Calculated properties

reaction of adsorbed Si3H8 with adsorbed Cl to form adsorbed SiH3SiH2SiH2 and adsorbed HCl on the Si-terminated (10-12) facet of NbSi2; rev-vdW-DF2 (remark: not checked against measurements); reaction energy at infinite separation of the adsorbed species: 0.89 eV
amorphous Si3N4 with 4.3 NH2 and 4.3 NH per nm², reaction Mo(CO)6 → MoC6O6(NH2)* (in which the surface's Si-N bond parts, with what it took from the surface in brackets) at a full inhibitor layer of 1,2,4-triazole (bound by triazole + NH2* → C2H2N3* + NH3; 3.4 per nm²), 1.16 nm² cell, gas at 10 Pa; transition-state theory on HSE06-D3(BJ)//r²SCAN+rVV10 (remark: not checked against measurements; its edge-sharing tetrahedra may be unusually reactive; one patch of a glass that a learned potential made; the slab has a lower form; with estimated vibrations); log10[k(250 °C)/s⁻¹] for the adsorbed precursor state reacting: -6.8
reaction Ni(tmeda)Cl2* + SiI3* → Ni(tmeda)Cl* + SiClI3* on Si-terminated NiSi2(111), tmeda: tetramethylethylenediamine; RPBE//rev-vdW-DF2 (remark: the path may rise further; only an estimate, as no saddle converged); reaction barrier referenced to the separately adsorbed reactants: 0.72 eV
the gas-phase ion-pair formation e⁻ + SnI2 → SnI⁺ + I⁻ + e⁻; r²SCAN-D4//ωB97X-D3(BJ) (remark: not checked against measurements); thermodynamic energy threshold E_thr at 0 K: 6.73 eV
the gas-phase dissociative ionization e⁻ + CrO2HEt → Cr(O)HEt + O⁺ + 2 e⁻; r²SCAN-D4//ωB97X-D3(BJ) (remark: not checked against measurements; the double hybrid and the other functionals disagree); thermodynamic energy threshold E_thr at 0 K: 19.48 eV
H3PO4-assisted aqueous-phase reaction Ge(GeH3)(OH)2-GeH3 + H2O (Ge–Ge cleavage, Ge cluster model), 3 further explicit waters, etchant at 1 mol/L, direct path with no adduct; ωB97M-V/C-PCM//B3LYP-D4 (remark: this method missed its lab check); ΔG of the reactant complex vs. separated reactants (25 °C): 15.3 kJ mol⁻¹; G_rel of the intermediate after bond scission and attachment of a new group to the center (25 °C, reference: separated reactants): 142.4 kJ mol⁻¹; relative Gibbs energy of TS2 (2 H transfers, 25 °C, separated reactants = 0): 152.0 kJ mol⁻¹; relative free energy of the product complex (PC) at 25 °C, with the sum of the isolated reactants set to zero: 14.2 kJ mol⁻¹
*CH2NH2 → *CHNH2 + *H on C54-TiSi2(111) (Si-terminated); harmonic transition-state theory on r²SCAN+rVV10//rev-vdW-DF2 (remark: the same calculation in rev-vdW-DF2 missed its lab check on barriers); log10 k_fwd (s⁻¹) at 200 °C: 3.1; log10 k_fwd (s⁻¹) at 300 °C: 4.8; log10 k_fwd (s⁻¹) at 400 °C: 6.0; log10 of the site-normalized backward rate constant in s⁻¹ at unit coverages, 300 °C: 6.6
the aqueous conversion of [Mn(H2PO4)(H2O)5]⁺ (octahedral, sextet, ligand bound by 1 phosphoryl O, protonated at phosphoryl O ×2) to [Mn(H2PO4)(H2O)4]⁺ (trigonal bipyramidal, sextet, ligand bound by 1 phosphoryl O, protonated at phosphoryl O ×2), balanced by liquid water; ligand, in any protonation state: phosphate; LC-ωPBE-D3(BJ)/SMD//B3LYP-D4 with no outer waters (remark: not checked against measurements); standard Gibbs energy change (ΔG°, 25 °C): 13.4 kJ mol⁻¹
hydrogen interstitial defect in amorphous In-Ga-Zn oxide of metal composition In:Ga:Zn = 3:1:1, 168-atom sample no. 4; HSE (remark: a learned potential made the glass; the activation energy is too high, to judge by measurements); activation energy for long-range migration out of the deepest trap site, charge +1: 1.09 eV
Mg-for-Cu substitution in amorphous Cu50Ta50, mean over sites; PBEsol on r²SCAN geometries (remark: not checked against measurements; a learned potential made the glass; only 2 sites gave a value); ΔE_sub, reference: bulk Mg, bulk Cu: 0.81 eV
amorphous SiO2 film surface with an areal OH density of 4.1/nm², reaction O-[C6H15Si]* + Hf(NMe2)4 → O-Hf(NMe2)3* + [C6H15Si]NMe2 (Hf(NMe2)4 = tetrakis(dimethylamido)hafnium) at a full inhibitor layer of butyl(dimethylamino)dimethylsilane (bound by SiMe2(nBu)(NMe2) + H* → SiC6H15* + C2H7N; 2.1 per nm²), 1.45 nm² cell; r²SCAN+rVV10 (remark: not checked against measurements; from a constrained structure, not a true saddle; one patch of a glass that a learned potential made; the slab has a lower form; the true top may be higher); energy of the transition state with respect to the separated reactants: 0.90 eV; barrier height measured from the adsorbed state: 1.73 eV
the reactant complex of the gas-phase ligand exchange RuF5 + Al(CH3)3 → Ru(CH3)F4 + Al(CH3)2F, quartet; ωB97M-V//ωB97X-D3(BJ) (remark: not checked against measurements); H(298 K) − ΣH(free reactants, 298 K): -182.5 kJ mol⁻¹
the third intermediate in the aqueous cleavage of the Si-O bond of Si(OH)3-OH by water, 3 further explicit waters, in pure water, associative path; at this point: adduct; ωB97M-V/SMD//B3LYP-D4; Si–O(leaving group) Wiberg bond index: 0.37; IAO net charge q(Si) of the central atom: 1.88 e; IAO atomic charge on the departing O atom: -0.71 e
wurtzite-structure AlN containing 12.5 at.% calcium and 12.5 at.% silicon relative to total cations, stress-free, one quasi-random Al36Ca6Si6N48 cell; r²SCAN+rVV10 (remark: this method missed its lab check); ε_xx^∞ (x ⊥ c): 4.43; ε∞ (E ∥ c): 4.55
(001) face of bare monoclinic WO3, ordered monolayer of the phosphonic acid C8H19O3P (R-PO(OH)2 → RPO3H* + H*, R = octyl, H* on a surface anion), 3.69 molecules per nm², 2 per cell; r²SCAN+rVV10 on rev-vdW-DF2 geometries (remark: not checked against measurements; protons moved, so the layer isn't quite the equation's product); energy of reaction per attached molecule starting from the unfunctionalised substrate and the gas (negative if downhill): -2.62 eV
the gas-phase dissociation Zn(OH)(Me-amd) → Zn(Me-amd) + OH, Me-amd: N,N'-dimethylacetamidinato; ωB97M-V//ωB97X-D3(BJ) (remark: not checked against measurements); D_0: 4.26 eV